Within r²SCAN, orthorhombic SrLaAl$_2$O$_5$F (Cmcm) is found to have a shear modulus of 119 GPa and a Young's modulus E of 293 GPa.
Within r²SCAN, hexagonal CaFe$_3$Co$_2$ (P6/mmm) is found to have a shear modulus of 65 GPa and a Young's modulus E of 165 GPa.